{"compound": "NbSi7C8", "space_group": "P3m1", "method": "SevenNet-l3i5 (machine-learned potential)", "elastic constant C44 [GPa]": 72.11, "Poisson's ratio (Hill average)": 0.285, "longitudinal speed of sound in a polycrystal [km/s]": 9.608, "transverse speed of sound in a polycrystal [km/s]": 5.271, "elastic Debye temperature [K]": 788.4}
{"compound": "MgZn3Se4", "space_group": "Pmm2", "method": "GGA-PBE", "lowest optical phonon at the zone centre (negative if imaginary) [cm⁻¹]": 62.21, "mean electronic relative permittivity": 6.568, "long-wavelength refractive index (mean over directions)": 2.563}